Computed values

Zr (P63/mmc), dissolved Pd; RPBE on r2SCAN geometries (remark: the same calculation in r2SCAN missed its lab check on differences between solutes); equilibrium Ea for diffusion via vacancies, from the ground-state site: 2.67 eV
gas-phase NiCl₂ + (CH₃)₂NNH₂ ⟶ Ni(CH₃N(CH₃)NH)Cl + HCl; collision-limit rate theory on PBE0-D3(BJ)//ωB97X-D3(BJ) (remark: the same calculation in ωB97M-V missed its lab check on rates; no saddle was found, and the real rate may be far lower; a ground state's spin is unsure; the pair may be trapped as a complex); log10 of the upper-bound bimolecular rate constant in cm³/(molecule·s) at 100 °C (high-pressure limit): -15.0; log10 of the upper-bound bimolecular rate constant in cm³/(molecule·s) at 200 °C (high-pressure limit): -13.8; log10 of the upper-bound bimolecular rate constant in cm³/(molecule·s) at 300 °C (high-pressure limit): -12.9; log10 of the upper-bound bimolecular rate constant in cm³/(molecule·s) at 400 °C (high-pressure limit): -12.4
diffusion of the pair of substitutional Si and a vacancy on Al sites in bulk CsCl-type IrAl; RPBE (remark: not checked against measurements); activation energy for migration: 2.32 eV
Al₃Ti (I4/mmm), suspended 1.58 nm diameter [100]-oriented nanowire, D022, Al₃₆Ti₁₂ per repeat unit, i.e. 48 atoms; r2SCAN meta-GGA; fraction of bulk bonds broken in the ideal cut (bond cutoff 3.24 Å): 18 %; undercoordinated atom fraction (as cut, before relaxation): 54 %
Cu (Fm3̄m), (100) cleavage through a layer of substitutional Ir on Cu sites, Ir coverage 3.92 atoms nm⁻² or 1 per 4 primitive 1×1 cells, no net cell charge, cleavage through a 1.79 Å interlayer gap; r2SCAN meta-GGA; rigid-body separation energy E_sep at a crack opening of 2.2 Å: 3.551 J m-2; ideal work of separation (rigid, fully separated): 3.900 J m-2
amorphous Ga-Zn oxide (Ga:Zn = 1:2), O atom (bonded to 1 Ga and 3 Zn; 2.93 Å from the defect) at an O vacancy holding one H (charge +1; as H on metal; the missing O was bonded to 1 Ga and 3 Zn; nearest metals Zn at 1.8 Å, Zn at 1.9 Å, Zn at 2.8 Å, Ga at 3.0 Å and Zn at 3.2 Å); r2SCAN meta-GGA (remark: not checked against measurements; a learned potential made the glass; includes a lasting rearrangement of the glass; without the cell's charged background, about 0.2 eV higher per unit of positive charge; with the core hole its sign may differ); O 1s XPS binding energy shift (initial-state approximation) referenced to the mean of all O sites in the defect-free film: 0.33 eV; defect-induced initial-state shift in the O 1s binding energy of the same atom: 0.19 eV
Cu2O (Pn-3m), N on O's site next to N on O's site, in its lowest form at each charge; DD-r2SCAN (remark: the supercell may bias an open shell's anisotropy; not checked against measurements); lowest (most negative or least positive) strain derivative of the formation energy among defect orientations, (001) biaxial tension, charge state -1, Fermi level at the valence band maximum: -21 meV/%; largest (most positive) strain derivative of the formation energy among defect orientations, (001) biaxial tension, charge state -1, Fermi level at the valence band maximum: 20 meV/%; dE_f/dε for uniaxial stress ∥ [110] (ε > 0 in tension, q = -1, EF = E_VBM, min. over orientations): -6 meV/%; maximum strain derivative of the defect formation energy over orientations, uniaxial tension along [110], charge state -1, Fermi level at the VBM: 6 meV/%
thermal ALD of Ir on Ir(211) using Ir(acac)3 and H₂O, doses: 10 Pa for 2 s then 100 Pa for 10 s, with 5 s purges, acac: acetylacetonate; a mean-field microkinetic model on rev-vdW-DF2 (worse than guessing on published processes) (remark: this model missed its lab check; every site acts as a step edge in the model; the model has no sink for the precursor's carbon, so any that stays limits growth; self-limited growth); net per-cycle Ir growth at 300 °C: 1.0 atoms/nm²; net per-cycle Ir growth at 400 °C: 1.2 atoms/nm²
surface reaction cyclo[CH₂CH₂CH₂CH₂CH₂](ads) → cyclo[CH₂CH₂CH₂CH₂CH](ads) + H(ads) on ScSi(010) with Sc/Si termination (cell with c < a < b); rev-vdW-DF2 (remark: this method missed its lab check); activation energy from the adsorbed reactant: 1.06 eV; Ea,app (from the gas-phase reactant): 0.49 eV
TaN (P6̄2m), S bound to the N vacancy, S with 5 Ta and 2 N neighbors; r2SCAN meta-GGA; d_min(S-Ta): 2.22 angstrom; d_min(S-N): 2.80 angstrom; S offset from the closest perfect-lattice N position (a vacancy): 0.12 angstrom
rhombohedral Bi₂Te₃, substitutional Pd impurity at the Bi site; r2SCAN+rVV10 (remark: this charge state isn't settled); Q_Bader(Pd), q = +1: -0.01 e; Q_Bader(Pd), q = -1: -0.05 e
the reaction CoCp2* → Co(cyclo[CCHCHCHCH])(Cp)* + H* on Co(0001); harmonic transition-state theory on RPBE//rev-vdW-DF2 (remark: an adsorbate's ring lies on the surface, and has nearly left its metal; it probably has a faster way to split); common logarithm of the rate constant of the back reaction in s⁻¹ per site, at 300 °C and unit coverages: 2.7
gaseous ZnCl(NMe2), name: chloro(dimethylamido)zinc; binary-encounter-Bethe (BEB) theory on G0W0 levels//ωB97X-D3(BJ) (remark: this method missed its lab check); maximum total ionisation cross section by electron impact: 14.5 Å²
monoclinic HfO2 (P21/c), Sc on Hf's site next to a vacancy of O, charge +1, on the O site with 3 Hf at 2.04 to 2.14 Å, atom: Hf with 6 O at 2.02 to 2.15 Å, 2.3 Å from the defect; PBEsol ΔSCF on r2SCAN geometries (remark: such values missed their lab check, which had only other elements; the frozen core may make Hf's shifts 10 to 20% too large); Hf 4f core-level shift relative to the perfect crystal: 0.40 eV
4H-SiC, complex formed by a substitutional Mg impurity at the Si site and a Si-on-C antisite defect, 4H polytype, charge +3, spin 1/2, on the quasi-cubic site of C and the quasi-cubic site of Si, about Cs symmetry, nucleus: Si with 4 C at 1.82 to 1.97 Å, 1 Mg at 2.39 Å and 3 Si at 2.45 to 2.49 Å, part of the defect, 4.29 Å from the atom with the most spin; PBEsol on HSE06 geometries; atomic spin population (Voronoi partitioning): 0.001 electrons
alpha-quartz SiO₂, complex formed by a substitutional S impurity at the O site and a substitutional Zr impurity at the Si site, lowest-energy configuration for each charge state; r2SCAN meta-GGA (remark: not checked against measurements); minimum principal component of the elastic dipole tensor for q = 0 (positive = expansive): 2.7 eV; second-largest principal component of the elastic dipole tensor for charge state 0 (positive if the defect expands the lattice): 9.0 eV; highest principal component of the elastic dipole tensor, P_max (charge state 0, positive for expansion of the host): 17.3 eV
gaseous CH3C(CH2)CH3, 10 Pa in 100 Pa of N2; unimolecular rate theory on r2SCAN-D4//PBE0-D3(BJ) (remark: the same calculation in ωB97M-V missed its lab check on main-group rates; faster routes may be missing); log10 of an upper bound on the summed rates of all one-step unimolecular decomposition channels in s⁻¹ at 100 °C: -31.3; log10 of an upper bound on the summed rates of all one-step unimolecular decomposition channels in s⁻¹ at 200 °C: -21.1; log10 of an upper bound on the summed rates of all one-step unimolecular decomposition channels in s⁻¹ at 300 °C: -14.3; log10 of an upper bound on the summed rates of all one-step unimolecular decomposition channels in s⁻¹ at 400 °C: -9.5
Rh(111) slab, initially bare, with N surface coverage of 16.1 atoms per square nanometre, 0.75 nm² supercell; r2SCAN+rVV10 (remark: a rebuilt layer, which a real surface needn't reach; from a provisional projection; r2SCAN+rVV10's magnetism here may be an artefact); mean ICOHP per N–Rh bond for added N coordinated to 4 Rh and lying more than 0.6 Å below at least one of them: -4.15 eV; avg. N-Rh ICOBI bond order (added N bonded to 4 Rh, ≥1 of them over 0.6 Å above it): 0.56
reaction Si2H6* → SiH3SiH2* + H* on Si-terminated CoSi2(111) precovered with 2.7 Me-amd per nm², 1.49 nm² cell, Me-amd: N,N'-dimethylacetamidinate; rev-vdW-DF2 (remark: this method missed its lab check on clean surfaces' barriers; the layer rearranges into a lower form than its reference; the layer rearranges into a higher form than its reference, and a lower one may exist; the layer has a lower arrangement that the search missed); reverse activation barrier from the separately adsorbed products: 1.21 eV
amorphous-phase InGaZnO₄, reaction Zn-O + CH3OH → Zn-OCH3 + H-O of one molecule with one Zn-O bond, at one 1.99 Å bond picked for a low product, with the attacked Zn bonded to 5 O, and the leaving O to 1 Ga, 2 Zn and 1 In at angles of 88°, 104° and 137° to the bond; PBE0-D3(BJ) on r2SCAN+rVV10 geometries (remark: a learned potential made the glass); calculated Eg(Γ) before the molecule arrives: 3.34 eV
adsorbed H atom on the mixed Al–Co termination of CoAl(110) in the presence of preadsorbed O (4.4 atoms nm⁻²), supercell area of 0.91 nm²; rev-vdW-DF2 (remark: the layer rearranges into a lower form than its reference); d(H_ads–Co_surf), shortest: 1.70 angstrom; d(H_ads–Al_surf), shortest: 1.99 angstrom
amorphous In-Zn oxide (In:Zn = 2:1), O atom (neighbours Zn at 2.00 Å (which has 4 O), In at 2.07 Å (6 O), In at 2.15 Å (6 O), Zn at 2.16 Å (5 O)), defect-free, quenched sample 8, 1 eV broadening, energy scale calibrated to ZnO's measured peak; r2SCAN with half a core hole (remark: such values missed their lab check; a learned potential made the glass); photon energy at which the O K-edge absorption cross section first reaches 0.25 Mb: 531.39 eV; center of mass of the O K-edge XAS spectrum between 528 and 548 eV: 538.71 eV; oxygen K-edge absorption peak energy (1st of 3 peaks): 534.0 eV; position of the 2nd of 3 oxygen K-edge absorption peaks: 539.8 eV; position of the 3rd of 3 oxygen K-edge X-ray absorption peaks: 545.1 eV
the reaction AlH2(acac)* → AlH(acac)* + H* on Pt(111), acac: acetylacetonate; harmonic transition-state theory on RPBE//rev-vdW-DF2 (remark: the saddle is mainly another motion than the bond's breaking); reactive sticking coefficient at 300 °C (log10): -19.1
Re (P63/mmc), Na migration by the vacancy mechanism, on Re's site, paired with a vacancy of Re; RPBE on r2SCAN geometries (remark: the same calculation in r2SCAN missed its lab check on differences between solutes); intrinsic diffusion activation energy (equilibrium vacancies): 4.18 eV; diffusion activation energy at constant vacancy concentration: 1.05 eV